Si2SbAs3O14 in P3 by SevenNet-0 (machine-learned potential) (remark: doubtful: the cell and its end members may not have kept one structure) => energy of mixing from SiSb2O7 and SiAs2O7 in the P63/m structure 5.480 meV/atom